Relaxed structures from a DFT study of a P vacancy near the interface of Al2O3 on In-terminated InP(001)

They can include metastable forms and reference structures, such as a clean host or a free molecule. Learned potentials proposed many of the starting structures, and made any amorphous part.

A periodic cell (Al58H2In56O98P47, charge -2, net moment 1 μB), relaxed in r2SCAN:
261
Lattice="11.8136 0 0 0 11.8136 0 0.3338 0.4991 31.6408" pbc="T T T"
In 8.944 3.057 0.142
O 7.899 10.856 0.115
In 0.513 0.146 0.158
In 11.401 6.356 0.193
In 2.688 3.272 0.267
In 6.063 0.04 0.46
In 8.913 9.256 0.986
In 2.988 9.059 1.056
P 4.638 4.633 1.434
P 10.16 4.69 1.632
P 7.419 1.772 1.728
P 7.251 7.554 1.806
P 1.388 1.874 1.949
P 1.277 7.373 1.862
P 10.662 10.77 1.914
P 4.501 10.762 2.092
In 3.65 6.602 2.61
In 9.003 0.345 3.238
In 5.909 3.255 3.21
In 8.845 6.17 3.262
In 2.917 0.478 3.415
In 11.779 3.613 3.39
In 0.037 9.071 3.381
In 5.957 9.112 3.434
P 10.402 1.807 4.743
P 7.422 4.645 4.748
P 7.53 10.627 4.739
P 4.4 1.964 4.844
P 10.482 7.447 4.79
P 4.463 7.578 4.82
P 1.571 10.578 4.787
In 0.415 5.46 5.742
In 5.929 0.303 6.157
In 11.868 0.285 6.189
In 8.905 3.168 6.247
In 2.798 3.618 6.236
In 9.015 9.051 6.168
In 5.992 6.111 6.251
In 2.949 9.048 6.28
P 1.444 7.43 7.538
P 10.49 4.645 7.596
P 1.587 1.743 7.652
P 7.436 1.677 7.716
P 7.492 7.632 7.672
P 4.509 10.561 7.656
P 10.438 10.56 7.671
P 4.56 4.68 7.785
In 0.116 9.01 9.05
In 3.024 0.236 9.11
In 8.949 0.195 9.14
In 11.874 3.148 9.121
In 9.03 6.141 9.064
In 3.011 6.184 9.109
In 5.989 9.092 9.13
In 6.014 3.182 9.195
P 4.497 1.701 10.638
P 10.42 1.675 10.644
P 1.535 4.675 10.604
P 7.536 4.691 10.61
P 4.519 7.603 10.63
P 10.447 7.604 10.626
P 1.532 10.542 10.584
P 7.465 10.548 10.641
In 2.992 9.06 12.033
In 6.007 0.25 12.084
In 3.002 3.204 12.053
In 8.977 3.204 12.078
In 6.028 6.134 12.087
In 11.897 6.119 12.117
In 8.944 9.051 12.081
In 11.889 11.998 12.108
P 4.486 10.529 13.47
P 1.519 1.758 13.565
P 7.488 1.758 13.558
P 4.514 4.645 13.554
P 10.434 4.635 13.634
P 1.544 7.628 13.614
P 7.521 7.57 13.631
P 10.371 10.529 13.606
In 6.011 9.149 14.945
In 3.048 12.047 14.883
In 8.936 0.278 15.043
In 5.96 3.164 15.045
In 3.029 6.102 15.017
In 11.786 9.007 15.1
In 11.867 3.167 15.154
In 8.971 6.059 15.153
P 4.645 1.463 16.439
P 4.625 7.571 16.434
P 1.427 10.727 16.362
P 7.293 10.753 16.456
P 7.439 4.558 16.632
P 1.585 4.686 16.578
P 10.417 1.629 16.653
P 10.504 7.433 16.739
In 2.979 9.102 17.437
In 8.825 9.105 17.53
In 3.042 2.915 17.642
In 6.329 6.414 17.952
In 0.33 0.406 18.173
In 8.844 2.967 18.154
In 6.033 0.335 18.435
In 0.477 6.142 18.438
O 1.498 7.932 18.358
O 7.303 8.091 18.598
O 1.5 2.01 18.781
O 7.76 1.388 19.14
O 4.416 3.294 19.156
H 9.599 4.028 19.295
O 2.658 10.133 19.304
O 8.601 10.23 19.353
O 3.33 5.962 19.669
Al 1.294 8.984 19.736
O 4.296 0.658 19.756
O 5.606 10.22 19.804
O 0.663 4.576 19.904
Al 7.118 9.28 19.908
Al 4.559 4.803 19.994
O 6.033 5.808 19.962
O 11.398 9.327 19.983
O 11.518 11.773 20.105
Al 1.085 2.898 20.233
Al 10.075 10.645 20.319
Al 3.953 10.823 20.319
O 11.694 6.929 20.626
Al 4.341 2.209 20.74
Al 7.919 1.402 20.949
O 11.372 2.451 21.005
O 6.209 2.16 21.118
Al 3.033 6.781 21.142
O 2.227 8.308 21.097
O 2.554 2.908 21.228
O 9.487 0.436 21.328
Al 0.39 5.474 21.39
O 7.116 8.216 21.375
Al 6.15 6.7 21.532
Al 10.93 8.32 21.492
O 4.706 3.996 21.585
O 9.532 9.527 21.597
O 8.487 3.042 21.696
Al 11.335 0.782 21.799
O 3.147 10.624 21.988
Al 10.213 3.237 22.135
Al 6.643 3.655 22.122
O 2.056 5.623 22.131
O 4.487 6.888 22.134
O 7.255 11.932 22.125
O 4.228 1.149 22.342
O 10.868 4.87 22.398
O 6.862 5.421 22.547
O 1.2 0.882 22.551
Al 3.012 4.05 22.593
O 9.818 7.368 22.625
Al 2.117 9.235 22.624
Al 8.427 8.55 22.67
O 0.298 9.04 22.675
Al 5.903 1.042 22.808
Al 8.903 11.501 23.003
Al 2.811 12.107 23.005
O 10.799 11.444 23.202
O 10.923 2.277 23.448
O 6.44 2.65 23.566
Al 10.181 6.004 23.65
O 1.554 3.7 23.765
O 2.833 8.084 23.79
O 8.49 9.964 23.845
O 4.091 4.723 23.875
Al 0.983 2.012 23.965
Al 3.755 6.538 23.984
O 7.556 7.687 24.008
Al 11.723 10.205 23.98
O 8.761 1.096 24.144
Al 7.147 6.004 24.248
O 1.741 10.318 24.234
O 8.858 5.173 24.435
O 2.736 1.209 24.548
O 6.088 0.404 24.575
O 11.655 6.336 24.597
Al 7.257 1.713 24.797
Al 1.116 5.077 24.878
O 5.259 6.836 24.85
Al 10.22 1.624 25.107
Al 8.115 8.942 25.279
Al 2.346 8.955 25.26
O 12.008 1.394 25.415
Al 4.967 4.525 25.399
O 6.706 4.744 25.413
O 2.547 5.939 25.382
O 10.941 9.551 25.409
O 6.301 9.551 25.559
O 9.391 7.574 25.746
Al 8.445 4.117 25.895
Al 11.308 7.749 25.883
O 10.15 3.31 25.975
Al 3.635 1.373 26.079
O 4.555 2.938 26.131
Al 5.35 8.156 26.052
Al 6.026 11.223 26.06
O 7.763 2.485 26.23
O 1.186 8.305 26.388
O 3.673 8.729 26.372
O 9.671 0.452 26.483
O 0.988 4.253 26.456
O 4.508 11.783 26.733
O 8.527 9.72 26.873
Al 10.213 10.51 26.888
Al 0.706 0.956 27.008
O 4.439 5.308 27.005
Al 2.563 5.069 27.164
O 11.045 6.522 27.206
Al 9.28 6.639 27.241
O 6.506 7.443 27.231
O 12.023 11.154 27.246
O 2.342 1.429 27.32
Al 11.356 3.574 27.256
O 8.592 5.045 27.423
O 6.885 12.074 27.399
Al 8.372 1.277 27.599
Al 2.543 8.073 27.775
Al 4.765 3.62 27.904
O 11.484 1.971 28.044
O 1.863 6.411 28.115
Al 7.585 8.869 28.234
Al 5.508 6.323 28.277
O 3.029 3.776 28.38
O 10.75 9.433 28.409
Al 5.343 12.121 28.55
O 4.844 2.039 28.611
O 6.104 4.62 28.635
Al 12.025 6.126 28.593
O 4.101 7.522 28.555
O 8.781 7.488 28.641
O 5.992 9.691 28.558
O 8.475 2.67 28.736
O 11.617 4.417 28.825
Al 0.364 10.35 28.79
Al 7.834 4.254 28.895
O 1.954 9.507 28.882
Al 3.025 1.9 28.972
O 9.197 12.131 29.04
O 3.637 11.926 29.34
Al 10.665 1.19 29.449
Al 5.126 8.562 29.565
Al 9.934 8.424 29.671
O 8.391 9.561 29.72
O 11.394 7.131 29.809
O 6.108 7.118 29.908
O 11.787 11.683 29.928
Al 2.971 10.5 30.019
Al 8.027 11.228 30.015
O 6.416 12.01 30.028
O 1.678 2.131 30.15
Al 0.519 3.486 30.198
O 8.123 4.855 30.557
O 10.865 2.474 30.722
O 4.148 9.384 30.715
H 4.168 2.904 30.894
O 1.258 4.745 31.165
O 10.298 8.511 31.408
O 2.117 10.849 31.499
In 6.857 6.243 31.628

A periodic cell (Al58H2In56O98P47, charge -1), relaxed in r2SCAN:
261
Lattice="11.8136 0 0 0 11.8136 0 0.3338 0.4991 31.6408" pbc="T T T"
In 0.533 0.125 0.072
In 6.378 5.681 0.075
O 7.896 10.848 0.122
In 9.056 3.107 0.25
In 11.472 6.255 0.212
In 2.771 3.43 0.337
In 6.079 0.058 0.431
In 8.931 9.227 0.933
In 2.949 9.029 1.018
P 7.373 1.838 1.698
P 1.578 1.698 1.806
P 4.358 4.921 1.768
P 7.345 7.456 1.784
P 10.624 10.837 1.838
P 10.458 4.572 1.871
P 1.31 7.418 1.865
P 4.582 10.595 2.008
In 5.835 3.341 3.148
In 8.932 0.352 3.182
In 3.024 0.302 3.337
In 8.899 6.059 3.263
In 11.84 9.172 3.281
In 6.007 8.977 3.369
In 0.308 3.082 3.534
In 2.701 6.172 3.667
P 4.492 1.824 4.718
P 7.37 4.666 4.745
P 10.388 7.607 4.688
P 7.499 10.6 4.67
P 10.33 1.741 4.774
P 4.437 7.675 4.824
P 1.552 10.591 4.784
In 2.533 3.201 5.753
In 0.431 6.243 5.891
In 6.004 0.308 6.145
In 11.8 0.223 6.214
In 8.934 3.281 6.22
In 5.867 6.106 6.231
In 8.911 9.079 6.183
In 3.046 9.199 6.299
P 4.241 4.571 7.481
P 10.571 4.801 7.493
P 1.493 1.729 7.634
P 7.407 7.612 7.649
P 7.446 1.775 7.673
P 1.55 7.697 7.709
P 10.341 10.558 7.694
P 4.553 10.678 7.702
In 5.841 3.244 9.022
In 9 6.167 9.031
In 3.002 0.308 9.125
In 8.895 0.271 9.145
In 11.848 3.241 9.073
In 3.013 6.127 9.08
In 5.973 9.114 9.141
In 11.839 9.118 9.163
P 7.431 4.704 10.49
P 4.471 1.774 10.618
P 10.398 1.751 10.6
P 1.501 4.71 10.599
P 4.488 7.6 10.59
P 10.387 7.617 10.636
P 1.51 10.626 10.607
P 7.439 10.59 10.633
In 8.891 3.246 12.014
In 2.963 9.073 12.011
In 5.972 0.295 12.067
In 11.853 0.27 12.115
In 2.974 3.249 12.061
In 11.859 6.148 12.125
In 6.013 6.161 12.062
In 8.906 9.095 12.092
P 4.457 10.557 13.44
P 7.456 1.793 13.537
P 4.497 4.686 13.543
P 1.498 1.807 13.571
P 10.371 4.654 13.597
P 7.49 7.596 13.616
P 1.517 7.656 13.6
P 10.35 10.577 13.59
In 3.026 0.26 14.878
In 5.981 9.182 14.933
In 8.908 0.317 15.036
In 5.933 3.195 15.043
In 3.01 6.136 15.017
In 11.823 3.21 15.147
In 8.946 6.089 15.149
In 11.764 9.048 15.092
P 4.631 1.483 16.43
P 4.61 7.6 16.427
P 1.411 10.752 16.357
P 7.277 10.775 16.446
P 10.394 1.66 16.646
P 7.42 4.582 16.627
P 1.563 4.711 16.569
P 10.491 7.461 16.723
In 2.963 9.126 17.436
In 8.809 9.126 17.527
In 3.031 2.938 17.642
In 6.311 6.436 17.958
In 0.311 0.431 18.168
In 8.822 2.988 18.16
In 6.029 0.346 18.441
O 1.486 7.951 18.355
In 0.476 6.159 18.453
O 7.293 8.108 18.598
O 1.493 2.026 18.774
O 7.759 1.395 19.143
O 4.416 3.302 19.152
H 9.581 4.053 19.295
O 2.659 10.143 19.305
O 8.603 10.237 19.355
O 3.338 5.971 19.67
Al 1.297 8.994 19.744
O 4.297 0.666 19.753
O 5.611 10.232 19.81
O 0.667 4.582 19.906
Al 7.121 9.287 19.921
Al 4.565 4.807 19.996
O 6.039 5.814 19.965
O 11.402 9.335 19.997
O 11.512 11.783 20.096
Al 1.087 2.904 20.236
Al 10.076 10.648 20.325
Al 3.957 10.829 20.322
O 11.691 6.93 20.624
Al 4.344 2.214 20.742
Al 7.924 1.403 20.956
O 11.374 2.456 21.009
O 6.213 2.163 21.126
Al 3.041 6.782 21.15
O 2.232 8.308 21.097
O 2.559 2.909 21.227
O 9.491 0.437 21.338
Al 0.393 5.477 21.395
O 7.121 8.219 21.386
Al 6.159 6.699 21.541
Al 10.931 8.323 21.499
O 4.71 4 21.586
O 9.531 9.53 21.605
O 8.492 3.043 21.704
Al 11.337 0.786 21.803
O 3.151 10.622 21.988
Al 10.218 3.24 22.142
Al 6.653 3.657 22.131
O 2.061 5.622 22.134
O 4.496 6.882 22.142
O 7.26 11.934 22.136
O 4.233 1.148 22.342
O 10.874 4.872 22.406
O 1.205 0.883 22.551
Al 3.021 4.051 22.595
O 6.871 5.423 22.56
O 9.826 7.371 22.637
Al 2.125 9.23 22.628
Al 8.433 8.553 22.685
O 0.305 9.037 22.681
Al 5.908 1.045 22.815
Al 8.909 11.502 23.015
Al 2.816 12.104 23.001
O 10.806 11.444 23.21
O 10.93 2.277 23.452
O 6.441 2.654 23.578
Al 10.189 6.004 23.661
O 1.567 3.698 23.768
O 2.846 8.077 23.791
O 4.106 4.714 23.884
O 8.501 9.967 23.865
Al 0.989 2.011 23.966
Al 3.78 6.535 23.994
O 7.575 7.688 24.028
Al 11.73 10.201 23.985
O 8.765 1.1 24.156
O 1.75 10.313 24.236
Al 7.156 6.006 24.265
O 2.746 1.199 24.548
O 8.871 5.176 24.459
O 6.093 0.407 24.586
O 11.668 6.335 24.604
Al 7.262 1.72 24.809
Al 1.131 5.077 24.878
O 5.284 6.837 24.86
Al 10.23 1.622 25.111
Al 8.138 8.938 25.301
Al 2.363 8.952 25.258
O 12.018 1.394 25.418
Al 4.99 4.488 25.397
O 6.723 4.735 25.428
O 2.567 5.931 25.391
O 10.953 9.542 25.417
O 6.328 9.546 25.595
O 9.406 7.567 25.772
Al 8.457 4.115 25.921
Al 11.324 7.741 25.89
O 10.159 3.305 25.986
Al 3.646 1.352 26.072
O 4.581 2.907 26.142
Al 5.377 8.144 26.074
Al 6.042 11.222 26.063
O 7.769 2.479 26.254
O 1.207 8.293 26.386
O 3.696 8.729 26.368
O 9.685 0.445 26.49
O 1.001 4.252 26.455
O 4.526 11.774 26.75
O 8.557 9.708 26.907
Al 10.234 10.502 26.899
Al 0.708 0.948 27.01
O 4.471 5.281 27.008
Al 2.584 5.058 27.153
O 11.067 6.513 27.218
O 12.031 11.142 27.244
O 2.352 1.403 27.316
Al 11.373 3.571 27.258
Al 9.3 6.624 27.26
O 6.542 7.421 27.252
O 6.897 12.068 27.409
O 8.616 5.028 27.465
Al 8.389 1.269 27.604
Al 2.569 8.06 27.757
Al 4.787 3.607 27.911
O 11.497 1.97 28.048
O 1.896 6.4 28.117
Al 5.539 6.287 28.274
Al 7.642 8.846 28.271
O 3.04 3.758 28.36
O 10.789 9.4 28.434
O 4.137 7.508 28.53
Al 5.356 12.13 28.55
O 4.853 2.039 28.649
O 6.142 4.588 28.65
Al 12.059 6.112 28.588
O 6.061 9.646 28.629
O 8.818 7.461 28.677
O 8.55 2.659 28.761
O 11.663 4.404 28.834
Al 0.386 10.346 28.787
Al 3.033 1.893 28.949
O 1.977 9.494 28.859
Al 7.873 4.234 28.958
O 9.201 12.108 29.041
O 3.659 11.907 29.347
Al 10.638 1.225 29.444
Al 5.152 8.511 29.578
Al 9.993 8.379 29.704
O 11.433 7.074 29.84
O 8.457 9.533 29.776
O 11.782 11.702 29.899
O 6.086 7.041 29.952
Al 3.002 10.463 29.989
Al 8.039 11.201 30.014
O 6.434 12.003 30.019
O 1.725 2.134 30.149
Al 0.572 3.487 30.207
O 10.904 2.49 30.744
O 8.109 4.817 30.669
O 4.147 9.322 30.717
H 4.268 3.24 30.869
O 1.262 4.76 31.206
O 2.097 10.788 31.449
O 10.364 8.436 31.452

A periodic cell (Al58H2In56O98P47, charge -1), relaxed in r2SCAN:
261
Lattice="11.8136 0 0 0 11.8136 0 0.3338 0.4991 31.6408" pbc="T T T"
In 0.607 0.048 0.099
O 7.961 10.863 0.126
In 9.025 3.047 0.229
In 2.834 3.271 0.169
In 11.511 6.303 0.206
In 6.107 0.029 0.441
In 2.969 9.035 1.021
In 8.998 9.255 0.967
P 4.556 5.01 1.171
P 1.854 1.49 1.798
P 7.305 1.846 1.764
P 10.444 4.58 1.783
P 7.445 7.448 1.787
P 1.353 7.394 1.917
P 10.678 10.814 1.933
P 4.594 10.601 2.028
In 5.616 3.538 2.965
In 0.366 3.053 3.091
In 3.189 6.082 3.129
In 8.963 0.379 3.24
In 8.923 6.021 3.32
In 6.047 8.973 3.328
In 0.06 9.116 3.407
In 3.379 0.376 3.726
P 2.941 3.692 3.963
P 10.448 1.908 4.703
P 7.231 4.638 4.693
P 7.494 10.597 4.682
P 10.451 7.48 4.821
P 4.391 7.657 4.758
P 1.571 10.636 4.812
In 5.606 0.255 5.836
In 11.826 0.325 6.183
In 8.78 3.209 6.18
In 5.85 6.168 6.223
In 8.925 9.075 6.186
In 0.17 5.925 6.314
In 2.908 9.107 6.314
In 2.304 3.949 6.36
P 7.187 1.674 7.488
P 10.321 10.647 7.647
P 1.454 1.855 7.653
P 10.201 4.686 7.724
P 4.342 4.76 7.722
P 7.351 7.681 7.662
P 4.426 10.637 7.672
P 1.411 7.672 7.777
In 8.733 0.283 9.033
In 2.931 0.332 9.099
In 5.849 3.209 9.07
In 5.882 9.164 9.143
In 11.702 3.193 9.166
In 2.942 6.248 9.233
In 8.792 6.209 9.167
In 11.762 9.194 9.173
P 10.228 1.704 10.615
P 4.403 1.773 10.622
P 1.402 4.721 10.615
P 7.313 4.702 10.608
P 10.31 7.666 10.643
P 7.366 10.619 10.626
P 1.436 10.683 10.622
P 4.441 7.691 10.685
In 5.91 0.316 12.08
In 11.744 0.281 12.127
In 2.897 3.258 12.058
In 8.829 3.262 12.068
In 5.902 6.179 12.142
In 11.781 6.185 12.134
In 8.833 9.131 12.102
In 2.883 9.151 12.056
P 4.402 10.6 13.476
P 1.414 1.821 13.567
P 7.388 1.805 13.568
P 4.396 4.685 13.58
P 10.32 4.679 13.619
P 7.432 7.621 13.636
P 1.449 7.686 13.611
P 10.274 10.59 13.622
In 2.957 0.301 14.892
In 5.927 9.208 14.949
In 2.931 6.161 15.038
In 8.852 0.344 15.065
In 5.868 3.211 15.062
In 11.703 9.064 15.109
In 11.778 3.236 15.161
In 8.89 6.111 15.166
P 4.582 1.493 16.444
P 4.566 7.611 16.427
P 1.359 10.767 16.364
P 7.234 10.788 16.468
P 7.367 4.596 16.636
P 1.513 4.726 16.595
P 10.356 1.683 16.661
P 10.448 7.469 16.739
In 2.929 9.148 17.425
In 8.775 9.139 17.532
In 3.008 2.966 17.655
In 6.269 6.458 17.962
In 0.282 0.452 18.172
In 8.788 3.017 18.171
In 6.016 0.358 18.449
O 1.474 7.954 18.357
In 0.434 6.176 18.472
O 7.263 8.12 18.605
O 1.481 2.031 18.78
O 7.754 1.401 19.148
O 4.416 3.299 19.155
H 9.548 4.09 19.298
O 2.657 10.148 19.306
O 8.599 10.239 19.366
O 3.354 5.968 19.665
Al 1.3 8.999 19.745
O 4.293 0.667 19.759
O 5.608 10.235 19.83
O 0.671 4.584 19.914
Al 7.114 9.294 19.935
Al 4.576 4.803 19.998
O 6.05 5.809 19.968
O 11.407 9.334 20.002
O 11.517 11.78 20.104
Al 1.087 2.906 20.244
Al 10.08 10.646 20.329
Al 3.955 10.828 20.325
O 11.693 6.926 20.626
Al 4.345 2.213 20.747
Al 7.93 1.399 20.96
O 11.376 2.454 21.014
O 6.219 2.158 21.132
Al 3.051 6.779 21.143
O 2.238 8.303 21.093
O 2.563 2.908 21.23
O 9.498 0.435 21.343
Al 0.404 5.477 21.403
O 7.13 8.218 21.395
Al 6.169 6.696 21.54
Al 10.941 8.324 21.502
O 4.718 3.995 21.587
O 9.54 9.528 21.607
O 8.5 3.039 21.709
Al 11.347 0.784 21.808
O 3.159 10.617 21.989
Al 6.664 3.655 22.132
O 2.074 5.621 22.134
O 4.504 6.877 22.137
O 7.269 11.932 22.143
Al 10.226 3.239 22.151
O 4.238 1.146 22.347
O 10.887 4.87 22.413
O 1.217 0.88 22.557
Al 3.031 4.048 22.593
O 6.882 5.42 22.558
O 9.845 7.37 22.641
Al 2.137 9.223 22.625
Al 8.448 8.549 22.687
O 0.318 9.035 22.683
Al 5.915 1.046 22.817
Al 8.92 11.5 23.018
Al 2.826 12.095 23.01
O 10.819 11.443 23.215
O 10.946 2.273 23.458
O 6.451 2.656 23.581
Al 10.21 6.007 23.667
O 1.583 3.694 23.774
O 2.859 8.07 23.787
O 4.12 4.707 23.88
O 8.528 9.962 23.867
Al 1.008 2.007 23.972
Al 3.793 6.527 23.987
O 7.602 7.682 24.033
Al 11.749 10.202 23.986
O 8.78 1.097 24.16
O 1.771 10.311 24.235
Al 7.168 6.003 24.261
O 8.89 5.169 24.449
O 6.102 0.412 24.586
O 2.763 1.189 24.558
O 11.696 6.326 24.605
Al 7.276 1.719 24.809
O 5.308 6.834 24.832
Al 1.156 5.069 24.89
Al 10.252 1.615 25.112
Al 8.167 8.932 25.3
Al 2.389 8.952 25.253
O 12.041 1.392 25.427
Al 5.013 4.466 25.383
O 6.744 4.73 25.422
O 2.593 5.924 25.397
O 10.986 9.542 25.424
O 6.357 9.553 25.56
O 9.45 7.56 25.756
Al 8.486 4.11 25.902
Al 11.36 7.737 25.884
O 10.188 3.299 25.988
Al 5.409 8.153 26.026
Al 3.676 1.336 26.078
O 4.607 2.895 26.133
Al 6.067 11.216 26.056
O 7.797 2.479 26.249
O 1.24 8.282 26.381
O 3.728 8.715 26.353
O 9.715 0.437 26.489
O 1.035 4.238 26.469
O 4.547 11.749 26.747
O 8.585 9.696 26.904
Al 10.262 10.497 26.903
Al 0.744 0.945 27.015
O 4.511 5.268 26.994
Al 2.626 5.042 27.161
O 11.105 6.511 27.217
Al 9.339 6.623 27.246
O 6.586 7.434 27.19
O 2.387 1.397 27.328
Al 11.4 3.559 27.263
O 12.064 11.141 27.255
O 8.651 5.029 27.439
O 6.931 12.062 27.393
Al 8.419 1.258 27.596
Al 2.606 8.037 27.741
Al 4.837 3.591 27.904
O 11.529 1.96 28.061
O 1.931 6.384 28.12
Al 5.595 6.296 28.224
Al 7.647 8.834 28.259
O 3.099 3.752 28.38
O 10.816 9.405 28.436
O 4.178 7.489 28.52
Al 5.398 12.084 28.544
O 4.902 2.004 28.608
O 6.185 4.596 28.645
Al 12.091 6.102 28.589
O 6.057 9.689 28.559
O 8.858 7.461 28.662
O 8.571 2.643 28.752
O 11.681 4.397 28.841
O 2.02 9.472 28.831
Al 0.427 10.332 28.79
Al 7.923 4.228 28.915
Al 3.085 1.874 28.961
O 9.239 12.092 29.037
O 3.696 11.889 29.364
Al 10.681 1.192 29.455
Al 5.189 8.534 29.53
Al 10.014 8.389 29.693
O 6.247 7.141 29.811
O 11.475 7.082 29.837
O 8.453 9.52 29.769
O 11.817 11.676 29.92
Al 3.044 10.424 29.97
Al 8.082 11.196 30.021
O 6.473 11.98 30.026
O 1.746 2.117 30.141
Al 0.573 3.453 30.206
O 8.246 4.837 30.591
O 4.205 9.307 30.714
O 10.91 2.462 30.754
H 4.326 2.902 30.817
O 1.311 4.683 31.221
O 10.398 8.464 31.439
O 2.083 10.672 31.403
In 6.965 6.298 31.537
